At the r²SCAN level, Al at the Σ7(321)[-111] symmetric tilt GB in bcc Mo (1.08 solute atoms per nm²) (remark: this method missed its lab check) shows an energy change on moving the solute from its most stable bulk Mo site to the most stable segregation site (negative if bound) of -0.41 eV.